Calculated properties

Experiment gives Si (Fd-3m) a defect level above the valence band of 0.17 eV (for Al, interstitial Al, tetrahedral site, double donor (+/++), approximate, DLTS and EPR), a defect level above the valence band of 0.17 eV (for Al, interstitial Al, double donor, second donor level (+/++)) and a defect level above the valence band of 0.17 eV (for Al, donor, interstitial, after irradiation).
Task: estimate the HSE06 result for interstitial Al in diamond cubic Si in Fd-3m (remark: further charges may be stable).
Answer: transition level above valence band (+2/+1) 0.21 eV, transition level below conduction band (+2/+1) 0.94 eV, transition level above valence band (+1/0) 1.12 eV and transition level below conduction band (+1/0) 0.03 eV

Q: What does HSE06 give for V on Zr's site in Zr3Sn2Se8 in C2/m (site 4h at 0 0.26 0.5) (remark: further charges may be stable)?
A: The transition level above valence band (-1/-2) is 0.53 eV and the transition level below conduction band (-1/-2) is 0.37 eV.

Q: What does r²SCAN with HSE06 band edges give for Cu in an interstitial position in monoclinic antimony sulfate (Sb₂(SO₄)₃) in P2₁/c?
A: The transition level above valence band (+3/+2) is 0.49 eV.

Q: What does HSE06 give for a Sb-on-Ga antisite defect in tetragonal ordered GaSb₀.₇₅As₀.₂₅ in I4̄2m?
A: The transition level above valence band (+2/+1) is 0.43 eV, the transition level below conduction band (+2/+1) is 0.45 eV, the transition level above valence band (+1/0) is 0.78 eV and the transition level below conduction band (+1/0) is 0.10 eV.

Task: estimate the r²SCAN with HSE06 band edges result for Cs-site K in rhombohedral CsMgH₃ in R3̄m (at (0, 0, 0), Wyckoff 3a) (remark: further charges may be stable).
Answer: transition level above valence band (+2/0) 0.78 eV and transition level below conduction band (+2/0) 2.89 eV

Task: estimate the r²SCAN with HSE06 band edges result for interstitial Nb in beta-niobium oxynitride (remark: further charges may be stable).
Answer: transition level above valence band (+2/+1) 1.96 eV and transition level below conduction band (+2/+1) 0.81 eV

Task: estimate the HSE06 result for H in an interstitial position in monoclinic GeNb₂Te₄ in P2₁/c.
Answer: transition level above valence band (+1/0) 0.08 eV and transition level below conduction band (+1/0) 0.16 eV

Task: estimate the DD-RSH-CAM result for interstitial B in rutile SnO2 in P42/mnm (remark: further charges may be stable).
Answer: transition level above valence band (+3/+2) 3.93 eV, transition level below conduction band (+3/+2) 0.22 eV, transition level above valence band (+2/+1) 4.05 eV, transition level below conduction band (+2/+1) 0.10 eV, transition level above valence band (+1/0) 4.12 eV and transition level below conduction band (+1/0) 0.03 eV

Q: What does HSE06 give for Sb on Al's site in Ga2AlSb3 in I-4m2?
A: The transition level above valence band (+2/+1) is 0.43 eV, the transition level below conduction band (+2/+1) is 0.75 eV, the transition level above valence band (+1/0) is 0.87 eV and the transition level below conduction band (+1/0) is 0.31 eV.

Q: What does HSE06 give for a Pt vacancy in triclinic PtSi₃As₂ in P1 (at (0, 0, 0), Wyckoff 1a)?
A: The transition level above valence band (0/-1) is 0.53 eV and the transition level below conduction band (0/-1) is 0.23 eV.

Task: estimate the r²SCAN with HSE06 band edges result for W on Nb's site in GeNb2O6 in Cc (site 4a at 0.33 0.26 0.02) (remark: further charges may be stable).
Answer: transition level above valence band (+1/0) 2.09 eV and transition level below conduction band (+1/0) 0.60 eV

Task: estimate the HSE06 result for O-site F adjacent to H in an interstitial position in alpha-quartz germanium dioxide in P3₁21.
Answer: transition level above valence band (+2/0) 3.46 eV and transition level below conduction band (+2/0) 2.09 eV

Q: What does r2SCAN give for Ni on Hf's site in amorphous HfSiO4 (mean over sites) (remark: the same calculation in HSE06 failed its lab check; a learned potential made the glass)?
A: The transition level above valence band (-1/-2) is 1.61 eV and the transition level above valence band (-2/-3) is 4.31 eV.

Q: What does HSE06 give for a W-on-Sr antisite defect in monoclinic Sr₃W₂O₉ in C2/c (Wyck. 4e, frac. coords [0, 0.24, 0.25])?
A: The transition level above valence band (+3/+2) is 3.64 eV and the transition level below conduction band (+3/+2) is 0.66 eV.

Task: estimate the DD-RSH-CAM result for O vacancy in AgSnO(AsO4) in C2/c (site 8f at 0.1 0.21 0.62) (remark: further charges may be stable).
Answer: transition level above valence band (+2/0) 1.73 eV and transition level below conduction band (+2/0) 2.24 eV

Task: estimate the r²SCAN with HSE06 band edges result for interstitial Ga in tetragonal ordered Ga₀.₇₅Al₀.₂₅P in I4̄2m.
Answer: transition level above valence band (+3/+1) 0.69 eV and transition level below conduction band (+3/+1) 1.60 eV